Calculations on Zn2InGa3O8 (R-3m) with DFT-PBEsol yield an enthalpy of formation of -1.76 eV/atom.

With DFT-r2SCAN, we obtain for ZrTiVN3 (P312) an enthalpy of formation of -1.48 eV/atom.